Calculated properties

We ran PBE0-D3(BJ)//ωB97X-D3(BJ) on gaseous NiCl2(PH3) (name: dichloro(phosphine)nickel) (remark: the singlet is spin-contaminated, so the true gap may differ much) and found that its triplet-to-singlet electronic energy change is 0.30 eV.